Relaxed structures from a DFT study of Co on Pd's site in free-standing monolayer PdS2 (pentagonal)

They can include metastable forms and reference structures, such as a clean host or a free molecule. Learned potentials proposed many of the starting structures, and made any amorphous part.

A slab (CoPd23S48, charge -2, net moment 3 μB), relaxed in r2SCAN+rVV10:
72
Lattice="16.2222 11.0517 0 -16.2222 11.0517 0 0 0 17" pbc="T T F"
S 0.029 1.338 7.439
S -6.525 12.248 7.723
S -12.004 12.397 7.699
S -6.524 6.696 7.839
S 9.655 6.735 7.82
S 13.33 9.412 7.763
S -8.146 9.495 7.753
S -2.704 14.992 7.817
S -8.15 15.056 7.801
S -1.157 17.762 7.829
S -2.517 3.878 7.881
S -2.648 9.471 7.88
S 8.038 9.532 7.936
S -1.084 12.26 7.944
S 9.673 12.255 7.88
S -13.651 9.708 7.983
S 8.114 15.041 7.955
S 4.177 17.881 7.97
S 2.667 4.044 8.143
S -1.006 6.704 8.053
S 4.253 6.787 8.099
S 4.253 12.306 8.082
S 2.654 15.092 8.051
S 2.661 9.536 8.151
Pd -5.983 8.867 8.417
Pd -8.689 11.662 8.358
Co -14.09 11.861 8.407
Pd -5.994 14.399 8.401
Pd -0.747 19.963 8.377
Pd 4.855 3.423 8.536
Pd -3.186 6.069 8.488
Pd 7.526 6.142 8.537
Pd -8.698 6.158 8.513
Pd 10.191 8.874 8.522
Pd -11.472 8.992 8.515
Pd -3.262 11.627 8.472
Pd 10.303 14.383 8.515
Pd -3.316 17.131 8.451
Pd -0.313 3.377 8.619
Pd 7.521 11.689 8.606
Pd -0.585 14.434 8.588
Pd 2.044 17.267 8.63
Pd -0.551 8.899 8.696
Pd 4.826 8.93 8.733
Pd 13.004 11.472 8.682
Pd 2.112 11.702 8.742
Pd 4.817 14.476 8.651
Pd 2.145 6.184 8.829
S 15.351 11.227 8.904
S -5.436 11.028 9.032
S -10.871 11.158 8.99
S -3.688 2.694 9.148
S -5.358 5.489 9.098
S -3.832 8.229 9.074
S -9.285 8.34 9.066
S 10.771 11.036 9.15
S -9.221 13.79 9.07
S -3.855 13.776 9.075
S -5.466 16.536 9.085
S -3.893 19.249 9.119
S 6.985 13.852 9.248
S -0.1 16.615 9.223
S 5.371 16.657 9.207
S 1.412 19.464 9.168
S 5.425 5.53 9.3
S 6.994 8.286 9.254
S -0.051 11.074 9.325
S 1.546 13.864 9.345
S 5.399 11.093 9.353
S -0.016 5.521 9.466
S 1.574 8.335 9.49
S 1.759 2.803 9.561

A slab (CoPd23S48, charge -2, net moment 5 μB), relaxed in r2SCAN+rVV10:
72
Lattice="16.2222 11.0517 0 -16.2222 11.0517 0 0 0 17" pbc="T T F"
S 0.054 1.272 7.314
S 13.343 9.427 7.701
S -8.14 9.49 7.731
S -6.519 12.239 7.689
S -11.946 12.393 7.663
S -8.141 15.055 7.743
S -6.527 6.683 7.845
S 9.642 6.737 7.771
S -2.695 14.988 7.788
S -2.549 3.861 7.901
S -2.649 9.465 7.89
S 8.031 9.524 7.926
S 9.666 12.252 7.87
S -1.133 17.783 7.859
S -1.072 12.261 8.011
S 8.103 15.036 7.974
S -1.006 6.699 8.103
S 4.184 17.876 8.065
S 4.243 6.77 8.175
S 2.664 9.532 8.245
S -13.641 9.735 8.16
S 4.25 12.302 8.173
S 2.65 15.107 8.16
S 2.655 3.998 8.266
Pd -8.676 11.664 8.334
Co -14.142 11.928 8.34
Pd -5.989 14.398 8.348
Pd -5.983 8.858 8.403
Pd -3.302 17.132 8.41
Pd -0.751 20 8.404
Pd -3.187 6.053 8.513
Pd 7.53 6.131 8.522
Pd -8.694 6.158 8.544
Pd 10.195 8.872 8.467
Pd -3.255 11.622 8.482
Pd 10.29 14.372 8.528
Pd -0.335 3.348 8.614
Pd 4.867 3.415 8.561
Pd -11.453 8.999 8.569
Pd 7.529 11.679 8.633
Pd -0.584 14.437 8.63
Pd -0.556 8.885 8.743
Pd 13.028 11.492 8.653
Pd 4.824 14.482 8.73
Pd 2.045 17.286 8.726
Pd 4.84 8.918 8.79
Pd 2.11 11.702 8.837
Pd 2.131 6.161 8.916
S 15.422 11.27 8.895
S -5.439 11.022 9.011
S -10.86 11.175 8.997
S -9.186 13.798 9.031
S -3.857 13.786 9.046
S -5.459 16.536 9.02
S -3.887 19.26 9.043
S -5.367 5.481 9.114
S -3.84 8.229 9.08
S -9.27 8.35 9.065
S 10.796 11.022 9.1
S -3.714 2.695 9.166
S 5.439 5.509 9.346
S 7.017 8.27 9.257
S 6.998 13.841 9.275
S -0.112 16.629 9.272
S 5.381 16.659 9.295
S 1.377 19.482 9.259
S -0.058 11.067 9.396
S 5.407 11.079 9.421
S 1.527 13.871 9.427
S -0.03 5.486 9.491
S 1.561 8.314 9.552
S 1.762 2.725 9.686

A slab (CoPd23S48, charge -2, net moment 3 μB), relaxed in r2SCAN+rVV10:
72
Lattice="16.2222 11.0517 0 -16.2222 11.0517 0 0 0 17" pbc="T T F"
S -1.134 1.221 7.844
S -2.744 3.995 7.829
S 2.692 4.001 7.811
S -1.127 6.763 7.825
S 4.292 6.753 7.811
S -8.147 9.504 7.839
S -2.729 9.523 7.843
S 2.678 9.523 7.835
S 8.082 9.509 7.842
S -6.54 12.286 7.843
S -1.123 12.291 7.847
S 4.278 12.279 7.84
S -8.147 15.033 7.838
S 8.076 15.032 7.835
S -6.544 6.756 7.85
S 9.687 6.757 7.863
S 13.499 9.52 7.874
S -12 12.262 7.89
S 9.681 12.279 7.872
S -2.726 15.05 7.872
S 2.677 15.045 7.864
S -1.127 17.813 7.89
S 4.266 17.82 7.885
S -13.534 9.584 7.995
Pd -0.576 3.386 8.435
Pd 4.82 3.37 8.49
Pd -8.685 6.133 8.499
Pd 2.138 6.148 8.456
Pd 7.537 6.138 8.489
Pd -3.284 6.156 8.477
Pd -5.983 8.908 8.485
Pd -0.571 8.917 8.48
Pd 4.822 8.9 8.483
Pd 10.239 8.908 8.509
Co -14.098 11.671 8.505
Pd -8.684 11.659 8.492
Pd -3.28 11.68 8.49
Pd 2.126 11.67 8.491
Pd 7.532 11.662 8.499
Pd 12.935 11.683 8.506
Pd -5.986 14.434 8.498
Pd -0.571 14.441 8.511
Pd 4.822 14.425 8.5
Pd 10.236 14.435 8.497
Pd -3.286 17.204 8.52
Pd 2.114 17.193 8.535
Pd -0.569 19.971 8.52
Pd -11.395 8.903 8.555
S 1.56 2.708 9.007
S 0.027 0.028 9.121
S -3.823 2.789 9.149
S -5.426 5.536 9.125
S -0.017 5.524 9.098
S 5.378 5.529 9.116
S -3.823 8.308 9.143
S 1.572 8.297 9.118
S 6.977 8.294 9.132
S -5.428 11.06 9.118
S -0.027 11.062 9.143
S 5.374 11.053 9.138
S -9.247 13.82 9.135
S 1.576 13.817 9.15
S 6.981 13.821 9.137
S -5.435 16.584 9.148
S -9.225 8.292 9.154
S -10.835 11.065 9.156
S 10.791 11.059 9.155
S -3.829 13.829 9.16
S -0.037 16.586 9.189
S 5.381 16.578 9.152
S 1.562 19.338 9.189
S -3.824 19.36 9.174

A slab (CoPd23S48, charge -2, net moment 1 μB), relaxed in HSE06:
72
Lattice="16.2796 11.0471 0 -16.2796 11.0471 0 0 0 17" pbc="T T F"
S 2.682 4.009 7.849
S -1.137 6.746 7.836
S -8.168 9.498 7.805
S -2.717 9.508 7.817
S -12.008 12.294 7.781
S -6.557 12.279 7.791
S -1.129 12.277 7.815
S -8.169 15.049 7.834
S -2.713 15.044 7.844
S -2.734 3.979 7.884
S -6.574 6.738 7.857
S 4.299 6.756 7.858
S 9.712 6.756 7.88
S -13.583 9.53 7.903
S 2.694 9.52 7.855
S 8.11 9.521 7.911
S 13.563 9.526 7.932
S 4.289 12.274 7.887
S 9.705 12.265 7.941
S 2.697 15.029 7.861
S 8.109 15.028 7.891
S -1.144 17.803 7.872
S 4.266 17.802 7.886
S -1.145 1.201 7.97
Pd -6.004 8.902 8.442
Pd -8.71 11.655 8.414
Pd -3.283 11.667 8.431
Pd -0.574 3.385 8.502
Pd 4.842 3.38 8.453
Pd -8.723 6.138 8.498
Pd -3.29 6.147 8.476
Pd 7.559 6.142 8.498
Pd 2.148 6.156 8.473
Pd -11.439 8.899 8.48
Pd -0.572 8.909 8.458
Pd 4.835 8.902 8.511
Pd 10.271 8.905 8.54
Co -14.149 11.665 8.501
Pd 2.133 11.666 8.488
Pd -6.004 14.427 8.452
Pd -0.569 14.43 8.472
Pd 4.837 14.423 8.517
Pd 10.27 14.43 8.535
Pd -3.292 17.19 8.494
Pd 2.118 17.175 8.509
Pd -0.575 19.952 8.542
Pd 7.549 11.665 8.55
Pd 12.976 11.677 8.573
S -10.866 11.08 9.02
S -5.438 11.065 9.041
S 1.567 2.755 9.084
S -5.439 5.548 9.118
S -0.001 5.531 9.092
S 5.41 5.53 9.118
S -9.279 8.304 9.094
S -3.842 8.303 9.084
S 1.568 8.303 9.115
S 6.978 8.29 9.145
S -0.023 11.058 9.09
S -9.296 13.804 9.061
S -3.842 13.809 9.077
S 1.573 13.811 9.123
S -5.445 16.575 9.113
S -0.031 16.574 9.129
S 5.404 16.585 9.139
S 1.587 19.321 9.139
S -3.845 2.788 9.175
S 5.394 11.056 9.164
S 10.824 11.055 9.195
S 6.983 13.825 9.159
S -3.844 19.33 9.16
S -0.009 22.085 9.219

A slab (CoPd23S48, charge +1), relaxed in HSE06:
72
Lattice="16.2796 11.0471 0 -16.2796 11.0471 0 0 0 17" pbc="T T F"
S -1.17 1.208 7.709
S 2.786 4.005 7.731
S -2.771 3.99 7.777
S -1.169 6.766 7.76
S 4.297 6.753 7.808
S -2.737 9.525 7.842
S 2.707 9.525 7.824
S 8.123 9.513 7.847
S 13.537 9.488 7.829
S 9.701 12.28 7.849
S 9.712 6.749 7.864
S -6.58 6.752 7.88
S -8.164 9.525 7.933
S -6.577 12.269 7.901
S -1.144 12.283 7.875
S 4.283 12.291 7.887
S -8.152 15.03 7.871
S -2.733 15.035 7.889
S 8.111 15.041 7.897
S -1.139 17.809 7.923
S -12.033 12.2 7.998
S 2.695 15.063 7.961
S 4.294 17.821 8.035
Pd -0.606 3.369 8.286
Pd -3.299 6.143 8.44
Pd 2.129 6.126 8.377
Pd -0.581 8.899 8.435
S -13.554 9.667 8.425
Pd 12.982 11.653 8.421
Pd 4.864 3.355 8.475
Pd 7.561 6.141 8.481
Pd -6.004 8.903 8.512
Pd 4.85 8.904 8.466
Pd 10.271 8.906 8.485
Co -14.147 11.666 8.501
Pd -3.293 11.67 8.506
Pd 2.133 11.666 8.5
Pd 7.558 11.662 8.493
Pd -6.005 14.425 8.514
Pd -0.585 14.428 8.534
Pd 10.269 14.428 8.488
Pd -3.296 17.19 8.517
Pd -0.598 19.977 8.525
S 1.54 2.618 8.575
Pd -8.715 6.141 8.56
Pd -8.717 11.678 8.578
Pd 4.847 14.432 8.566
Pd 2.136 17.206 8.623
Pd -11.409 8.916 8.714
S 0.019 0.085 9.003
S -0.029 5.511 8.966
S 1.57 8.268 9.04
S -3.85 2.759 9.067
S -5.434 5.532 9.12
S 5.405 5.523 9.076
S -3.846 8.29 9.103
S 6.998 8.296 9.109
S -0.018 11.041 9.114
S 5.41 11.048 9.125
S 10.842 11.062 9.098
S -5.446 16.582 9.134
S -3.862 19.349 9.127
S -9.243 8.295 9.223
S -5.436 11.052 9.151
S -9.271 13.844 9.169
S -3.858 13.819 9.152
S 1.558 13.807 9.176
S 7.002 13.807 9.159
S -0.032 16.579 9.192
S 5.434 16.566 9.241
S -10.843 11.076 9.291
S 1.479 19.326 9.269

A slab (CoPd23S48, charge +1, net moment 2 μB), relaxed in HSE06:
72
Lattice="16.2796 11.0471 0 -16.2796 11.0471 0 0 0 17" pbc="T T F"
S -1.152 1.243 7.78
S -2.74 3.994 7.831
S 2.743 3.996 7.825
S -1.157 6.762 7.82
S 13.532 9.49 7.82
S 9.708 12.28 7.849
S 9.707 6.75 7.869
S -6.573 6.751 7.872
S 4.287 6.751 7.86
S -8.165 9.524 7.905
S -2.735 9.52 7.858
S 2.703 9.517 7.854
S 8.123 9.512 7.856
S -6.581 12.271 7.902
S -1.147 12.276 7.872
S 4.284 12.28 7.873
S -8.157 15.038 7.887
S -2.737 15.029 7.871
S 2.696 15.044 7.902
S 8.121 15.038 7.882
S -1.143 17.791 7.866
S 4.3 17.793 7.927
S -13.578 9.538 8.009
S -12.022 12.258 7.998
Pd -0.589 3.386 8.42
Pd 12.992 11.656 8.446
Pd 4.858 3.384 8.535
Pd -8.715 6.14 8.527
Pd -3.298 6.145 8.473
Pd 2.127 6.14 8.463
Pd 7.56 6.147 8.506
Pd -6.009 8.903 8.509
Pd -0.582 8.905 8.474
Pd 4.851 8.906 8.493
Pd 10.274 8.906 8.486
Co -14.147 11.666 8.5
Pd -3.297 11.668 8.507
Pd 2.133 11.666 8.5
Pd 7.562 11.664 8.492
Pd -6.008 14.426 8.514
Pd -0.585 14.426 8.507
Pd 4.848 14.427 8.526
Pd 10.275 14.429 8.491
Pd -3.295 17.185 8.495
Pd 2.138 17.193 8.539
Pd -0.593 19.948 8.467
Pd -11.425 8.899 8.581
Pd -8.726 11.676 8.554
S 0.007 0.027 9.003
S 1.563 2.747 8.994
S -3.849 2.761 9.095
S -5.441 5.534 9.127
S -0.034 5.539 9.075
S 5.409 5.541 9.135
S -3.855 8.294 9.118
S 1.569 8.289 9.098
S 7.002 8.303 9.13
S -0.019 11.053 9.126
S 5.413 11.056 9.127
S 10.847 11.061 9.098
S -3.858 13.82 9.144
S 1.562 13.815 9.146
S 7.001 13.811 9.142
S -5.442 16.582 9.131
S -0.021 16.58 9.141
S -3.857 19.342 9.114
S -9.273 8.291 9.169
S -10.862 11.041 9.22
S -5.442 11.052 9.151
S -9.267 13.841 9.18
S 5.423 16.569 9.181
S 1.522 19.336 9.178

A slab (CoPd23S48, net moment 1 μB), relaxed in HSE06:
72
Lattice="16.2796 11.0471 0 -16.2796 11.0471 0 0 0 17" pbc="T T F"
S -1.13 1.22 7.819
S -2.733 3.991 7.827
S 2.71 3.978 7.841
S -1.144 6.751 7.839
S 13.558 9.51 7.844
S 4.285 6.748 7.854
S 9.708 6.749 7.869
S -6.578 6.755 7.877
S -8.166 9.516 7.904
S -2.732 9.517 7.863
S 2.698 9.515 7.857
S 8.124 9.513 7.859
S -12.059 12.262 7.937
S -6.584 12.273 7.897
S -1.146 12.278 7.875
S 4.282 12.281 7.872
S 9.709 12.277 7.853
S -8.162 15.03 7.886
S -2.729 15.037 7.879
S 2.697 15.049 7.895
S 8.12 15.041 7.876
S -1.142 17.8 7.88
S 4.28 17.815 7.913
S -13.573 9.58 7.972
Pd -0.581 3.37 8.437
Pd 4.839 3.376 8.512
Pd -8.723 6.143 8.521
Pd -3.292 6.141 8.475
Pd 2.133 6.13 8.471
Pd 7.558 6.141 8.498
Pd -6.01 8.904 8.512
Pd -0.581 8.9 8.482
Pd 4.846 8.903 8.487
Pd 10.276 8.905 8.485
Co -14.147 11.666 8.501
Pd -8.733 11.669 8.535
Pd -3.296 11.667 8.505
Pd 2.133 11.666 8.498
Pd 7.561 11.665 8.492
Pd 12.999 11.663 8.465
Pd -6.011 14.427 8.515
Pd -0.58 14.429 8.512
Pd 4.846 14.431 8.515
Pd 10.275 14.428 8.485
Pd -3.293 17.191 8.501
Pd 2.132 17.201 8.529
Pd -0.573 19.956 8.488
Pd -11.433 8.915 8.562
S 1.558 2.705 9.03
S -3.848 2.769 9.093
S -5.436 5.53 9.119
S -0.015 5.517 9.085
S 5.407 5.532 9.12
S -3.855 8.29 9.12
S 1.568 8.283 9.103
S 6.995 8.296 9.12
S -16.234 11.07 9.063
S -5.443 11.054 9.145
S -0.016 11.05 9.124
S 5.412 11.054 9.122
S 10.849 11.059 9.102
S -3.859 13.819 9.139
S 1.568 13.817 9.141
S 6.998 13.815 9.133
S -5.443 16.582 9.132
S -0.02 16.583 9.146
S -3.852 19.349 9.114
S -9.281 8.293 9.17
S -10.884 11.065 9.181
S -9.292 13.822 9.156
S 5.41 16.58 9.158
S 1.555 19.353 9.16

A slab (CoPd23S48, charge +1, net moment 2 μB), relaxed in rev-vdW-DF2:
72
Lattice="16.3053 11.1023 0 -16.3053 11.1023 0 0 0 17" pbc="T T F"
S -1.166 1.24 7.706
S -2.766 4.027 7.768
S 2.753 4.018 7.779
S -1.15 6.797 7.785
S 4.303 6.788 7.832
S 9.729 6.785 7.84
S 13.554 9.546 7.79
S -2.74 9.573 7.825
S 2.703 9.568 7.831
S 8.128 9.562 7.83
S -1.141 12.34 7.843
S 9.722 12.345 7.831
S -2.744 15.11 7.844
S -1.144 17.884 7.845
S -6.584 6.791 7.857
S -8.187 9.568 7.905
S -6.59 12.338 7.883
S 4.293 12.349 7.85
S -8.176 15.112 7.866
S 2.698 15.133 7.884
S 8.122 15.115 7.861
S 4.3 17.916 7.936
S -13.584 9.671 8.119
S -12.109 12.312 8.073
Pd -0.596 3.388 8.348
Pd 2.135 6.156 8.449
Pd 13.016 11.716 8.438
Pd 4.86 3.395 8.541
Pd -8.732 6.17 8.537
Pd -3.301 6.176 8.463
Pd 7.573 6.175 8.504
Pd -6.016 8.948 8.51
Pd -0.581 8.944 8.467
Pd 4.857 8.95 8.495
Pd 10.289 8.949 8.484
Co -14.17 11.724 8.5
Pd -3.299 11.727 8.505
Pd 2.136 11.724 8.5
Pd 7.571 11.721 8.495
Pd -6.017 14.499 8.516
Pd -0.585 14.498 8.506
Pd 4.853 14.504 8.533
Pd 10.288 14.5 8.489
Pd -3.301 17.273 8.496
Pd -0.589 20.053 8.46
Pd -8.745 11.732 8.561
Pd 2.137 17.293 8.553
Pd -11.437 8.958 8.653
S 1.55 2.674 8.884
S -16.231 11.136 8.928
S -3.846 2.778 9.094
S -0.028 5.532 9.065
S -5.449 5.555 9.142
S -3.85 8.333 9.138
S 1.574 8.315 9.117
S -0.022 11.099 9.149
S 10.862 11.11 9.117
S -3.858 19.439 9.134
S 5.416 5.564 9.157
S -9.267 8.319 9.232
S 7.016 8.338 9.156
S -5.449 11.103 9.168
S 5.413 11.108 9.156
S -9.282 13.901 9.21
S -3.856 13.886 9.17
S 1.569 13.88 9.17
S 7.012 13.875 9.174
S -5.457 16.663 9.161
S -0.032 16.659 9.17
S 5.422 16.651 9.215
S 1.519 19.43 9.224
S -10.867 11.105 9.294

A slab (CoPd23S48, net moment 1 μB), relaxed in rev-vdW-DF2:
72
Lattice="16.3053 11.1023 0 -16.3053 11.1023 0 0 0 17" pbc="T T F"
S -1.144 1.229 7.732
S -2.755 4.021 7.779
S 2.732 4.006 7.782
S -1.147 6.792 7.808
S 4.299 6.788 7.812
S 9.729 6.784 7.832
S 2.697 9.568 7.825
S 8.134 9.565 7.817
S 13.577 9.559 7.796
S 9.726 12.344 7.814
S 4.289 12.351 7.844
S 8.127 15.124 7.848
S -6.585 6.795 7.862
S -8.183 9.568 7.905
S -2.742 9.569 7.852
S -6.591 12.336 7.886
S -1.145 12.342 7.86
S -8.18 15.104 7.865
S -2.739 15.113 7.863
S 2.697 15.136 7.884
S -1.14 17.891 7.861
S 4.289 17.923 7.922
S -12.108 12.307 7.98
S -13.588 9.679 8.063
Pd -0.587 3.381 8.376
Pd 2.138 6.154 8.448
Pd 13.018 11.72 8.437
Pd 4.847 3.387 8.517
Pd -8.735 6.174 8.534
Pd -3.299 6.172 8.476
Pd 7.571 6.171 8.488
Pd -6.017 8.949 8.529
Pd -0.581 8.943 8.485
Pd 4.854 8.948 8.475
Pd 10.293 8.95 8.47
Co -14.169 11.724 8.499
Pd -3.301 11.725 8.521
Pd 2.136 11.724 8.501
Pd 7.573 11.724 8.481
Pd -6.021 14.498 8.522
Pd -0.582 14.5 8.522
Pd 4.853 14.505 8.52
Pd 10.289 14.499 8.479
Pd -3.299 17.277 8.503
Pd -0.575 20.062 8.478
Pd -11.446 8.965 8.627
Pd -8.746 11.728 8.563
Pd 2.134 17.294 8.552
S 1.555 2.666 8.936
S -16.23 11.141 9.018
S -3.85 2.776 9.1
S -5.448 5.55 9.15
S -0.016 5.525 9.082
S 5.413 5.558 9.133
S 1.576 8.312 9.118
S 7.011 8.334 9.131
S 5.417 11.105 9.14
S 10.863 11.11 9.113
S -3.854 19.446 9.127
S -9.279 8.326 9.228
S -3.854 8.325 9.162
S -5.454 11.106 9.189
S -0.017 11.098 9.158
S -9.304 13.891 9.198
S -3.863 13.885 9.178
S 1.574 13.881 9.176
S 7.014 13.878 9.155
S -5.457 16.665 9.157
S -0.028 16.661 9.184
S 5.417 16.656 9.199
S 1.54 19.442 9.216
S -10.89 11.118 9.268

A slab (CoPd23S48, charge -1, net moment 2 μB), relaxed in rev-vdW-DF2:
72
Lattice="16.3053 11.1023 0 -16.3053 11.1023 0 0 0 17" pbc="T T F"
S -1.156 1.223 7.741
S -2.771 4.024 7.778
S 2.745 4.016 7.775
S -6.579 6.795 7.849
S -1.153 6.794 7.808
S 4.312 6.786 7.8
S 9.738 6.787 7.834
S -2.753 9.574 7.845
S 2.702 9.569 7.831
S 8.137 9.561 7.816
S 13.564 9.562 7.817
S 4.298 12.344 7.84
S 9.732 12.342 7.82
S -8.177 15.103 7.847
S 8.128 15.117 7.834
S -8.182 9.563 7.883
S -6.582 12.339 7.866
S -1.149 12.344 7.863
S -2.749 15.12 7.868
S 2.7 15.132 7.894
S -1.148 17.891 7.884
S 4.294 17.921 7.928
S -12.099 12.299 7.97
S -13.584 9.678 8.115
Pd -0.593 3.385 8.359
Pd 2.143 6.161 8.437
Pd 4.856 3.384 8.506
Pd -8.724 6.166 8.523
Pd -3.309 6.179 8.473
Pd 7.583 6.166 8.482
Pd -6.016 8.95 8.516
Pd -0.586 8.949 8.479
Pd 4.86 8.945 8.475
Pd 10.292 8.95 8.484
Co -14.169 11.724 8.501
Pd -8.732 11.721 8.546
Pd -3.309 11.731 8.517
Pd 2.136 11.724 8.499
Pd 7.581 11.716 8.481
Pd 13.005 11.727 8.454
Pd -6.02 14.499 8.516
Pd -0.587 14.503 8.524
Pd 4.858 14.499 8.517
Pd 10.288 14.499 8.481
Pd -3.311 17.282 8.519
Pd -0.584 20.064 8.494
Pd -11.44 8.96 8.639
Pd 2.129 17.287 8.562
S 1.551 2.667 8.884
S 0.065 0.046 9.031
S -3.852 2.784 9.114
S -0.022 5.527 9.07
S -5.454 5.551 9.148
S 5.42 5.556 9.116
S 1.572 8.316 9.103
S 7.021 8.329 9.132
S 5.421 11.105 9.135
S 10.854 11.11 9.134
S -9.263 8.322 9.219
S -3.857 8.331 9.161
S -5.46 11.106 9.179
S -0.026 11.103 9.158
S -9.291 13.886 9.184
S -3.866 13.887 9.183
S 1.57 13.878 9.166
S 7.025 13.874 9.151
S -5.466 16.661 9.168
S -0.04 16.661 9.2
S 5.425 16.654 9.189
S -3.857 19.448 9.153
S 1.527 19.431 9.225
S -10.877 11.122 9.259
